First-principles data

At the DFT (LDA) level, PtSn4S8Se2 in P3m1 shows a calculated smallest direct gap of 1.030 eV.
According to hybrid DFT (HSE06), CsRbK2Pt2Te4 in C2 (-1% biaxial strain in the (010) plane) has a lattice constant a of 9.032 Å, a lattice constant b of 10.81 Å, a lattice constant c of 7.953 Å, a density of 5.706 g/cm³, a mean distance to the nearest neighbour of 3.038 Å and a shortest distance from Pt to its first shell of neighbours of 2.636 Å.
At the DFT-PBEsol level, NiAs-type MgTe in P63/mmc shows a hole mass (harmonic mean over directions) of 0.294 m_e.
According to r2SCAN+D3(BJ), C10H8BrAs3O2 in P21/m has a mean electron mass of 3.18 m_e.
At the PET-OMat-S (machine-learned potential) level, TiWPtSi3 in Amm2 shows an energy of formation of -0.33 eV/atom.
At the DFT (r2SCAN) level, CrRh4NiZn2 in P4/mmm shows a density of states within about 0.2 eV of the Fermi level of 1.016 states/eV per atom.
At the DFT-PBEsol level, ZrIr6Al in P4/mmm shows a lowest optical phonon at the zone centre (negative if imaginary) of 93.02 cm⁻¹.
According to DFT-PBEsol, Hf4Ni3 in P6/mmm has an elastic constant C33 of 258.6 GPa, an elastic constant C44 of 45.39 GPa, a Poisson's ratio (Hill average) of 0.309, a longitudinal speed of sound in a polycrystal of 4.298 km/s, a transverse speed of sound in a polycrystal of 2.261 km/s and an elastic Debye temperature of 299.3 K.
At the hybrid DFT (HSE06) level, MoSn2S2Se4 in P3m1 (at 1.5 GPa) shows a calculated band gap of 0.00 eV.
At the PBEsol+DMFT level, Ba2CuO3 in Immm (+2.4% [010] uniaxial strain, lateral dimensions fixed) shows a largest lasting moment of a d shell in the paramagnet of 0.046 μB, a largest instantaneous moment of a d shell of 0.668 μB and a mass enhancement of the quasiparticles of 1.150.
At the DFT (r2SCAN) level, CaAg2 in Imma (biaxial ε∥ = +2%, (001) plane) shows an energy relative to the unstrained cell of 3.385 meV/atom and a mean in-plane stress, positive in tension of 1.149 GPa.
At the DFT (r2SCAN) level, AuCu5 in Pmmn shows a density of states within about 0.4 eV of the Fermi level of 0.285 states/eV per atom.